When tetragonal AgInSe2(110) on top of cuprite Cu2O(110) is calculated with r²SCAN+rVV10 with HSE06 band edges, the valence offset (film less substrate) is -0.0915 eV and the conduction offset (film less substrate) is -1.16 eV.
We ran HSE06 + SOC on the junction between InxAl1−xAs (x = 0.5) and InxAl1−xAs (x = 0.6875), pseudomorphic on InAs(001) and found that its electron barrier from the first layer into the second is -0.231 eV, its hole barrier from the first layer into the second is -0.0473 eV, its calculated first layer's gap is 1.03 eV and its calculated second layer's gap is 0.749 eV.
We ran HSE06 + SOC on the junction between In0.3125Ga0.6875As0.3125Sb0.6875 and GaSb, pseudomorphic on GaSb(001) and found that its hole barrier from the first layer into the second is -0.100 eV and its calculated second layer's gap is 0.589 eV.
When the FeO(OH) bilayer is calculated with r²SCAN+rVV10, the work of separation is 0.934 J/m², the shear stiffness is 87.3 GPa/nm and the gap between the layers' outermost nuclei is 0.437 Å.
When rhombohedral SnSb2Te4(0001) on cubic Si(111) is calculated with r²SCAN+rVV10, the shortest distance across is 2.68 Å.
We ran r²SCAN+rVV10 with HSE06 band edges on Pm-3m YPt3(110) on F-43m ZnSe(110) (remark: this method failed a lab check: a barrier's change between two metals on one substrate) and found that its electron barrier is 1.06 eV and its hole barrier is 1.28 eV.
We ran r²SCAN+rVV10 on P63/mmc AuSn(0001) on Pm-3m LaCd(110) and found that its work of separation is 2.15 J/m², its shortest distance across is 2.68 Å and its contact potential is 1.03 eV.
We ran r²SCAN+rVV10 with HSE06 band edges on F-43m ZnS(110) on P-4m2 InGaP2(001) [zincblende (100)] and found that its valence offset (film less substrate) is -0.867 eV and its conduction offset (film less substrate) is 0.757 eV.
We ran r²SCAN+rVV10 on hexagonal Ti2InN(0001) on fcc Cu(111) and found that its work of separation is 4.29 J/m², its shortest distance across is 2.42 Å and its contact potential is -0.101 eV.
We ran r²SCAN+rVV10 with HSE06 band edges on cubic GaN(110) on top of tetragonal Ba2PbO4(110), lattice match 2 and found that its valence offset (film less substrate) is 1.35 eV and its conduction offset (film less substrate) is 1.94 eV.
We ran r²SCAN+rVV10 with HSE06 band edges on orthorhombic BaBr2(001) on top of tetragonal CuGaS2(101) and found that its valence offset (film less substrate) is -1.60 eV and its conduction offset (film less substrate) is 1.41 eV.
When cubic ZnGa2O4(111) on top of tetragonal PtS(110) is calculated with r²SCAN+rVV10 with HSE06 band edges, the valence offset (film less substrate) is -1.72 eV and the conduction offset (film less substrate) is 1.13 eV.
We ran HSE06 + SOC on the junction between In0.25Al0.625Ga0.125N and GaN, pseudomorphic on GaN(0001) and found that its calculated first layer's gap is 3.34 eV and its calculated second layer's gap is 3.22 eV.
We ran DFT (r2SCAN) on amorphous Al2O3 with a HfMo metal gate (remark: a learned potential made the glass; this method failed a lab check: effective work function on HfO₂) and found that its effective work function is 3.77 eV.
When Ni(001) on SnO2(110) (rutile structure) is calculated with r²SCAN+rVV10 (remark: this method failed a lab check: a work of adhesion's change between two substrates), the work of separation is 2.04 J/m², the work of adhesion (at most twice the metal's surface energy) is 2.04 J/m² and the contact angle is 108 degrees.
When P4/nmm BiOI(001) on Pm-3m SrTiO3(100) is calculated with r²SCAN+rVV10 with HSE06 band edges, the valence offset (film less substrate) is -0.435 eV and the conduction offset (film less substrate) is -1.76 eV.
We ran r²SCAN+rVV10 on P63/mcm Ti5Si3(10-10) on P2/c Lu2WO6(001) and found that its shortest distance across is 1.82 Å.
We ran r²SCAN+rVV10 on α-Al(100) on cubic RbCaF3(100) (remark: this method failed a lab check: work of separation) and found that its work of separation is 0.482 J/m².
When hexagonal CdSe(10-10) on cubic BP(100) is calculated with r²SCAN+rVV10, the work of separation is 1.27 J/m², the shortest distance across is 1.97 Å and the interface dipole is 0.346 eV.
We ran r²SCAN+rVV10 with HSE06 band edges on α-Ge3N4(10-10) on top of orthorhombic BaH2(100) and found that its valence offset (film less substrate) is -0.155 eV.
We ran r²SCAN+rVV10 with HSE06 band edges on orthorhombic KO(010) on top of tetragonal BaTiO3(100) and found that its valence offset (film less substrate) is 0.646 eV and its conduction offset (film less substrate) is 1.60 eV.
When a hexagonal VB2(10-12) contact to tetragonal Ca4As2O(001) is calculated with r²SCAN+rVV10 with HSE06 band edges (remark: this method failed a lab check: a barrier's change between two metals on one substrate), the electron barrier is 0.589 eV and the hole barrier is 1.27 eV.
We ran r²SCAN+rVV10 with HSE06 band edges on the interface between Re(0001) and Nb2O5(110) and found that its electron barrier is 0.691 eV.
When α-Al(100) on orthorhombic BaGeO3(001) is calculated with r²SCAN+rVV10, the shortest distance across is 1.86 Å and the interface dipole is 2.58 eV.
We ran r²SCAN+rVV10 on Fm-3m MgO(100) on I-43m Li3NbO4(100) and found that its work of separation is 2.04 J/m², its shortest distance across is 2.01 Å and its interface dipole is -0.311 eV.
We ran r²SCAN+rVV10 on a Bi2Te2S/SnS2 van der Waals heterostructure and found that its binding energy is 13.0 meV/Å², its spacing is 3.56 Å and its interface dipole is -0.0726 eV.
When trigonal SrMg2As2(10-11) on tetragonal ZnSnAs2(110) is calculated with r²SCAN+rVV10, the work of separation is 0.556 J/m², the shortest distance across is 2.56 Å and the interface dipole is -1.50 eV.
When cubic Mg2Sn(110) on tetragonal Cu2ZnGeS4(110) is calculated with r²SCAN+rVV10, the work of separation is 1.18 J/m², the shortest distance across is 2.44 Å and the interface dipole is -1.09 eV.
When Ca4As2O in I-42d is calculated with an estimate of the branch point (r²SCAN+rVV10), the height of the branch point above the valence-band top is 0.80 eV.
We ran r²SCAN+rVV10 with HSE06 band edges on the interface between Au(111) and LaOBr(001) and found that its electron barrier is 2.17 eV.
We ran r²SCAN+rVV10 on cubic Cu3Au(100) on cubic SrO(100) and found that its shortest distance across is 2.64 Å and its interface dipole is 2.35 eV.
We ran r²SCAN+rVV10 on P63/mmc TiSe(10-10) on Fm-3m Cu(111), fit 2 and found that its work of separation is 1.48 J/m², its shortest distance across is 2.30 Å and its contact potential is -0.977 eV.